1. RhNiLa2 (space group P2_1/m): r2SCAN average volume per atom 23.2 A^3/atom